Simulation summary

anatase TiO₂(001) without adsorbates, etch step *TiBr3 + HBr(g) → *TiBr3-Br + H (on 1 O), where Br is shared with Ti (HBr splitting its H-Br bond; once the site has reacted with 3 HBr), periodic surface cell, 1.28 nm² in area; ωB97M-V//r2SCAN+rVV10 (remark: not checked against measurements; the surface is metastable, as it has a lower form); reactant adsorption energy before reaction (negative means binding) -0.60 eV